Within HSE06-D3(BJ) on r²SCAN+rVV10 geometries, a heterostructure of monolayer GaS on polar monolayer CuBiP2S6 (√3×√3 on 1×1 cells, rotated by 30°, the polar layer strained to fit, as the polar layer's dipole switches from away from GaS to toward it) (remark: not checked against measurements) is found to have a change in the electrostatic potential step (vacuum above minus below) of 0.614 V.